DFT results

[DFT-HSE06] Pca2₁ Hf₀.₅Zr₀.₅O₂ with 3.12% Be on cation sites, compensated by vacancies on 1.56% of O sites, fully relaxed Zr₁₆Hf₁₅BeO₆₃ supercell, one special quasi-random structure (remark: not checked against measurements): cell parameter a = 5.252 angstrom, b lattice parameter = 5.044 angstrom, lattice constant c = 5.090 angstrom
[DLPNO-CCSD(T)/CBS//B3LYP-D4 plus ωB97M-V/SMD solvation] aqueous-phase reaction of F⁻ with Si(SiH₃)₂(OH)-SiH₃ (Si cluster model) that breaks the Si-Si bond, no further explicit waters, etchant at 1 mol/L, associative path (remark: this method missed its lab check; with so few waters the separated reactants lie too high, so the etchant seems too reactive): ΔG_PC relative to isolated reactants (T = 25 °C) = -113.1 kJ/mol
[r2SCAN on r2SCAN+rVV10 geometries] Ru(0001) surface with a monolayer of hydrogen adsorbed at fcc hollow sites, C atom (in C11H24HfN3, which has no bond to the surface; bonded to H, 2 C and Hf; one of 5 alike) of reacted HfCp(NMe2)3 (turned into C11H24HfN3 (with H from the slab, with no bond to the surface)), coverage 0.99 × 10¹⁴ cm⁻² (remark: other products may be lower; the hole is probably overscreened in this small cell; a charge-transfer final state, so the main line may lie higher): Q_Bader of C (final state, incl. core-hole charge) = -1.30 e, core-hole-induced increase in the adsorbate's Bader electron count (overestimates CT) = 0.75
[r2SCAN + spin-orbit coupling + Boltzmann transport with a constant mean free path] Lu₅Ni₂In₄ (#55), r²SCAN meta-GGA geometry, axes labelled b, a, c from longest to shortest (remark: not checked against measurements): transverse orbital magnetoresistance Δρ/ρ at Bλ = 100 T nm (averaged over three axes) = 3.6 %, transverse orbital magnetoresistance Δρ/ρ at Bλ = 1000 T nm (averaged over three axes) = 74 %, orbital magnetoresistance with field parallel to current (average of three axes, B times mean free path = 100 T nm) = 0.91 %, orbital magnetoresistance with field parallel to current (average of three axes, B times mean free path = 1000 T nm) = 11 %
[rev-vdW-DF2] CH₂NH on Ni-terminated δ-Ni₂Si(100), indexed with b < a < c (remark: this method missed its lab check on binding energies): harmonic free energy of adsorption at 10 Pa and 200 °C = -0.21 eV, harmonic free energy of adsorption at 10 Pa and 300 °C = 0.06 eV, harmonic free energy of adsorption at 10 Pa and 400 °C = 0.32 eV
[DFT-r2SCAN] InGaZnO₄ (amorphous, low density, 4.75 g/cm³), Zn atom (bonded to 3 O at 1.86 to 1.90 Å), no defects, quench #2 (remark: such values missed their lab check; a learned potential made the glass): ⁶⁷Zn C_Q = 52.7 MHz, quadrupole asymmetry parameter η = 0.21
[PBE0-D3(BJ)//ωB97X-D3(BJ)] gas-phase dissociative ionization e⁻ + GeCl(OMe) → Ge(OMe)⁺ + Cl + 2 e⁻ (remark: not checked against measurements): thermochemical threshold at 0 K = 10.83 eV
[RPBE//rev-vdW-DF2] *AlCl₃F → *AlCl₃ + *F on Al₃Ta(110) (Al-terminated): reaction barrier measured from the adsorbed reactant = 0.26 eV
[DFT-PBEsol] 4H-SiC (#186), C vacancy complexed with C-site O, lowest-energy state along the hop path (remark: a rival form or path lies close; not checked against measurements): lowest principal value of the elastic dipole tensor for q = +2, E_F = E_VBM (positive = expansive) = -25.3 eV, elastic dipole tensor, middle principal component, q = +2, E_F at VBM, positive if the defect expands the lattice = -2.3 eV, maximum eigenvalue of the elastic dipole tensor P_ij for q = +2 and E_F = E_VBM (positive = expansive) = 20.3 eV
[LDA on r2SCAN+rVV10 geometries] free-standing wurtzite (P6_3mc) GaN(101̄0) slab with 6 cation layers, bare slab subjected to a biaxial strain of +2% (remark: not checked against measurements): specific surface energy (mean of both faces, relative to the equally strained crystal) = 1.73 J m⁻², energy relative to the bulk wurtzite (P63mc) phase without strain = 351.8 meV per cation, energy of the equally strained crystal that it was cut from relative to the bulk wurtzite (P63mc) phase without strain = 41.7 meV per cation, magnitude of the vacuum potential step across the slab = 0.01 eV
[r2SCAN+rVV10] SF₆ on unpassivated, bare Cu(111), coverage 1.14 per nm², reacted: split into SF3 (unbound) and 3 × F (on Cu), 3 S-F bonds opened (remark: this method missed its lab check; other products may be lower): reactive adsorption energy from the gas (negative if exothermic) = -2.09 eV
[harmonic transition-state theory on optB88-vdW//rev-vdW-DF2] the reaction CHCO* → CH* + CO* on Mo(111) (remark: the same calculation in rev-vdW-DF2 missed its lab check on barriers): log10(k_f/s⁻¹) at 200 °C = 8.2, log10(k_f/s⁻¹) at 300 °C = 9.1, log10(k_f/s⁻¹) at 400 °C = 9.7, lg(k_rev/s⁻¹) at 300 °C, site-normalised, unit coverages = 9.7